crystal  space group  theory  result
TaVW2B6  I4_1md, tetragonal  DFT-r2SCAN  magnetization M 0.00 Bohr magnetons per atom
TaPdB  Cmcm, orthorhombic  DFT-r2SCAN  average volume per atom 12.4 Å3/atom
BiAu3Br6  R-3, rhombohedral  r2SCAN+D4  mass per unit volume 7.00 g/cm^3; energy relative to competing phases 29 meV per atom
CsLu2O3(OH)  I4mm, tetragonal  G0W0 with spin-orbit coupling  computed bandgap energy 4.79 eV
CrBe4Al  P6_3mc, hexagonal  DFT-PBEsol  maximum atomic magnetic moment μ_max 1.79 Bohr magnetons; μ_0M 0.00 T; absolute DOS spin polarization at E_F 0.0 %; lowest energy among non-FM spin configurations, referenced to FM -13 meV per magnetic atom
Sr2MnInO5  Ima2  r2SCAN+U  mass per unit volume 5.66 g/cm^3; energy relative to competing phases 34 meV per atom
alpha-BiFeO3  -  DFT-r2SCAN  r²SCAN-calculated μ_0M_s 0.00 T
RbMn2Cd2P3  R3m, rhombohedral  r2SCAN+rVV10  mass per unit volume 4.64 g/cm^3; energy relative to competing phases 59 meV per atom; atomisation energy per atom 3.04 eV/atom